DFT results

Co<sub>9</sub>LaTa<sub>2</sub> (R-3m, #166); r²SCAN + spin-orbit coupling; magnetic anisotropy constant: 0.89 MJ/m³; magnetic anisotropy energy: 0.10 meV per magnetic atom